According to r2SCAN meta-GGA, BaCrS<sub>3</sub> (P6<sub>3</sub>/mmc) has an average QTAIM charge of Ba of 1.55 e, an average QTAIM charge of Cr of 1.40 e and an average QTAIM charge of S of -0.98 e. According to r²SCAN+rVV10, BaTiSe3 (Cmc21) has a Ba 5d contribution to N(E<sub>F</sub>) in states per eV per Ba atom of 0.007, a Ti 3d contribution to N(E<sub>F</sub>) in states per eV per Ti atom of 0.10 and a Se 4p contribution to N(E<sub>F</sub>) in states per eV per Se atom of 0.051. At the r2SCAN meta-GGA level, SrAg<sub>4</sub>Ge<sub>2</sub> (Cmmm) shows a bare conduction-electron plasma energy E<sub>p</sub> of 5.71 eV, a lowest principal unscreened plasma frequency of 4.94 eV, a lowest bulk plasmon energy of 11.54 eV, a −ε<sub>1</sub>/ε<sub>2</sub> at 633 nm of 0.56, a percentage of solar radiation absorbed by an opaque slab of 37 % and a visible light transmittance of a 10 nm film of 39 %. According to r2SCAN meta-GGA, Cu<sub>5</sub>Zn<sub>2</sub>Si (I4/mmm) has a bare conduction-electron plasma energy E<sub>p</sub> of 8.07 eV, a lowest principal unscreened plasma frequency of 8.01 eV, a −ε<sub>1</sub>/ε<sub>2</sub> at 633 nm of 0.73, a percentage of solar radiation absorbed by an opaque slab of 25 %, a visible light transmittance of a 10 nm film of 30 % and a ⟨ε<sub>2</sub>^inter⟩ (800–2500 nm) of 17.